Simulation summary

ordered ZrNi2In0.5Ga0.5 (11-20) surface (P-3m1), thickness t = 10.4 Å
functional: HSE06
DOS near EF (about ±0.2 eV): 0.485 states/eV per atom

Ir2PdSn4 (R-3m)
functional: r2SCAN
DOS near EF (about ±0.2 eV): 0.400 states/eV per atom

Ag, (311) film, about 10 Å thick
functional: PBEsol
DOS near EF (about ±0.2 eV): 0.281 states/eV per atom

YGeS (100) surface (I4/mmm), thickness t = 7.5 Å
functional: PBEsol
DOS near EF (about ±0.2 eV): 0.477 states/eV per atom

MnGeS4 (C2/m)
functional: rVV10
DOS near EF (about ±0.2 eV): 0.242 states/eV per atom
near-EF spin polarization: -4.29 %
Hill shear modulus: 24.30 GPa
VRH-averaged elastic modulus E: 61.85 GPa
maximum site-projected spin moment: 2.697 μB
ν_VRH: 0.273

TaPt3Ni (C2/c), (001) surface, 8.9 Å film
functional: r2SCAN
DOS near EF (about ±0.2 eV): 0.974 states/eV per atom

BaIr2Sn2 (I4/mmm)
functional: TM
DOS near EF (about ±0.2 eV): 0.355 states/eV per atom

NiAu8 (I4/mmm)
functional: r2SCAN
DOS near EF (about ±0.2 eV): 0.351 states/eV per atom

V2W7 (10-10) surface (P-3m1), thickness t = 3.8 Å
functional: PBEsol
remark: doubtful
DOS near EF (about ±0.2 eV): 1.028 states/eV per atom

V3Mo2Ru (P4/mmm), (110) surface, 8.5 Å film
functional: r2SCAN+SOC
DOS near EF (about ±0.2 eV): 0.861 states/eV per atom

CaLa2Zn (110) surface (P4mm), thickness t = 10.3 Å
functional: v2-sregTM
DOS near EF (about ±0.2 eV): 1.188 states/eV per atom

Hf2CBi (11-20) surface (P63/mmc), thickness t = 8.5 Å
functional: r2SCAN+SOC
remark: doubtful
DOS near EF (about ±0.2 eV): 0.442 states/eV per atom

ordered MoSi1.5Ge0.5 (010) surface (Amm2), thickness t = 4.6 Å
functional: r2SCAN
DOS near EF (about ±0.2 eV): 0.597 states/eV per atom

La2AgAs (Cmcm)
functional: MVS
DOS near EF (about ±0.2 eV): 0.639 states/eV per atom

WFe2Ni (100) surface (I-4m2), thickness t = 5.4 Å
functional: optB86b-vdW
DOS near EF (about ±0.2 eV): 1.224 states/eV per atom
near-EF spin polarization: -24.00 %
maximum site-projected spin moment: 2.643 μB

MgAlB4 (P6/mmm)
functional: PBEsol
DOS near EF (about ±0.2 eV): 0.116 states/eV per atom

NbCuAl (110) surface (I4mm), thickness t = 8.1 Å
functional: r2SCAN
DOS near EF (about ±0.2 eV): 0.519 states/eV per atom

Ir3Ga2Al (101) surface (P4/mmm), thickness t = 8.6 Å
functional: r2SCAN
DOS near EF (about ±0.2 eV): 0.294 states/eV per atom

Ta3VW4 (110) surface (P4/mmm), thickness t = 11.2 Å
functional: HSEsol
remark: doubtful
DOS near EF (about ±0.2 eV): 0.692 states/eV per atom

MoNiB2 (110) surface (P21/m), thickness t = 11.6 Å
functional: mBEEF
DOS near EF (about ±0.2 eV): 0.412 states/eV per atom

CuSbSe (100) surface (Pmn21), thickness t = 9.6 Å
functional: v2-sregTM
DOS near EF (about ±0.2 eV): 0.371 states/eV per atom

CaCuP2, (100) slab, approximately 10 Å thick, indexed in the ordered unit cell, with Y on the outermost Ca sites
functional: PBEsol
remark: doubtful
DOS near EF (about ±0.2 eV): 0.359 states/eV per atom

Rb2TaCl6 (111) surface (Fm-3m), thickness t = 5.7 Å
functional: LDA
DOS near EF (about ±0.2 eV): 1.177 states/eV per atom

Sc5BiSe4 (100) surface (Immm), thickness t = 7.8 Å
functional: PBEsol
DOS near EF (about ±0.2 eV): 0.648 states/eV per atom